Formula & Space group & Case & Method & Mean absolute value of the on-site magnetic moments m$_i$ [μ_B] & Maximum absolute atomic magnetic moment [μ_B] \\
\hline
Co & P63/mmc & randomly placed interstitial H atoms, 3.1 per 100 lattice sites, begun with parallel moments & DFT (PBEsol) & 1.51 & 1.62 \\